Simulation summary

crystal  space group  functional  Wannier-Mott exciton binding energy [eV]  exciton Bohr radius (Wannier-Mott model) [Å]
half-Heusler BiCoZr  -  the Wannier-Mott model (on r²SCAN's masses and permittivity)  0.0498  7.8
IrSbS  Pca2_1  the Wannier-Mott model (on r²SCAN's masses and permittivity)  0.062  8.1
Y2SrSe4  Pnma  the Wannier-Mott model (on r²SCAN's masses and permittivity)  0.102  11.4
BiNbO4  Pbcn  the Wannier-Mott model (on r²SCAN's masses and permittivity)  0.295  4.2
MgAl2O4 spinel  Fd-3m  the Wannier-Mott model (on r²SCAN's masses and permittivity)  0.500  5.0
CuAsSe2  Pnma  the Wannier-Mott model (on r²SCAN's masses and permittivity)  0.010  43.6
perovskite strontium hafnium sulfide  -  the Wannier-Mott model (on r²SCAN's masses and permittivity)  0.052  18.7